Simulation summary

[r²SCAN] NiPt2Ti (space group #119): room-temperature resistivity = 21.4 μΩ cm
[TM] ClFrI2K2 (space group #8): conduction-band effective mass = 0.38 m₀
[GGA-PBEsol] FePdPt2 (space group #123): lowest zone-center optical phonon frequency (negative if imaginary) = 104.1 1/cm
[MACE-MPA-0 (machine-learned potential)] K6OTe2 (space group #225): longitudinal acoustic velocity (polycrystalline average) = 3.018 km s⁻¹, polycrystalline shear wave velocity = 1.809 km s⁻¹, θ_D from the mean sound velocity = 180.0 K
[GGA-PBEsol] Cu3V2Zn (space group #123): lowest zone-center optical phonon frequency (negative if imaginary) = 101.3 1/cm, phonon-limited in-plane resistivity ρ_ab at 300 K = 16.01 μΩ cm, 300 K lattice-scattering resistivity along c = 37.93 μΩ cm, e-ph coupling constant = 0.592, electronic MFP λ_e (T = 300 K) = 4.314 nm
[EAM (force field)] MgPt5 (space group #123) (remark: without LO-TO splitting): highest Γ-point phonon frequency = 248 1/cm
[GGA-PBEsol] NbCdGa2 (space group P4/mmm): mean density of states in a window of roughly ±0.2 eV centred on E_F = 0.661 states/eV per atom, mean Fermi speed = 4.173 10⁵ m/s
[SevenNet-l3i5 (machine-learned potential)] Ag3Ni3Sn2 (space group #187): modulus of rigidity (Hill average) = 27.39 GPa, E_Hill = 75.89 GPa, elastic constant C11 = 144.7 GPa, elastic constant C12 = 92.95 GPa, elastic constant C13 = 90.41 GPa, elastic constant C33 = 158.1 GPa
[r²SCAN] BeS3Zn2 (space group #44), pressure: 6 GPa: static dielectric constant ε_0 = 7.7
[r²SCAN] Sc2Ag3 (space group I4/mmm): lowest zone-center optical phonon frequency (negative if imaginary) = 89.70 1/cm, 300 K lattice-scattering resistivity along c = 20.81 μΩ cm, e-ph coupling constant = 0.316, electronic MFP λ_e (T = 300 K) = 6.881 nm
[DFT-LDA] HfScSnZn (space group #99) (remark: doubtful: it includes the strain energy of another functional's geometry): formation enthalpy = -0.31 eV/atom
[GGA-PBEsol] InSc2Te2Y (space group #99), ε_biax = -0.8% in the (001) plane: volume per atom = 25.3 Å³ per atom